DFT results

r2SCAN gives a Zn atom (bonded to 4 O; 2.86 Å from the defect) at interstitial H (charge -1; as H on metal; nearest metals Ga at 1.7 Å, Ga at 2.0 Å, Zn at 2.9 Å, Ga at 2.9 Å and Ga at 3.4 Å) in underdense amorphous InGaZnO4 of density 5.53 g/cm³ (remark: such values missed their lab check; a learned potential made the glass; usually not the lowest form at this charge; includes a lasting rearrangement of the glass; the sign means little, as η is near 1) a quadrupole coupling C_Q of ⁶⁷Zn of 12.1 MHz and a field-gradient asymmetry η of 0.99. r2SCAN gives a Zn atom (bonded to 5 O; 2.57 Å from the defect) at interstitial H (charge +1; as a hydroxyl; nearest metals Zn at 2.3 Å, Zn at 2.4 Å, Zn at 2.4 Å, Zn at 2.6 Å and Zn at 2.6 Å) in a-In-Zn-O (cation ratio In:Zn = 1:3) (remark: such values missed their lab check; a learned potential made the glass) a quadrupole coupling C_Q of ⁶⁷Zn of -26.4 MHz and a field-gradient asymmetry η of 0.84. r2SCAN with semicore states predicts that a Zn atom (bonded to 4 O at 1.94 to 2.02 Å) (the highest in coupling of 3 such) in a-Ga-Zn-O (cation ratio Ga:Zn = 1:2) (non-defective cell, melt-quench realization 2) (remark: such values missed their lab check; a learned potential made the glass) has a quadrupole coupling C_Q of ⁶⁷Zn of 20.9 MHz. LAK on r2SCAN geometries gives a Zn atom (bonded to 4 O; 3.99 Å from the defect) at interstitial H (charge -1; as a hydroxyl; nearest metals Zn at 2.6 Å, Zn at 2.6 Å, Ga at 2.6 Å, Ga at 2.6 Å and In at 2.9 Å) in amorphous oxide with a metal composition of In:Ga:Zn = 1:1:2 (remark: such values missed their lab check; a learned potential made the glass; metals trap two of the electrons, and in HSE06 such forms are almost never as stable as charge +1; includes a lasting rearrangement of the glass) a quadrupole coupling C_Q of ⁶⁷Zn of 27.6 MHz. LAK on r2SCAN geometries predicts that a Zn atom (bonded to 4 O; 2.25 Å from the defect) at an O vacancy holding one H (charge -1; as H on metal; the missing O was bonded to 3 In and 1 Ga; nearest metals Ga at 1.6 Å, In at 2.2 Å, In at 2.4 Å, In at 2.5 Å and Ga at 3.4 Å) in amorphous oxide with a metal composition of In:Ga:Zn = 2:1:2 (remark: such values missed their lab check; a learned potential made the glass; the structure isn't a minimum in HSE06; it may ionize in a larger cell; metals trap two of the electrons, and in HSE06 such forms are almost never as stable as charge +1) has a quadrupole coupling C_Q of ⁶⁷Zn of 29.7 MHz.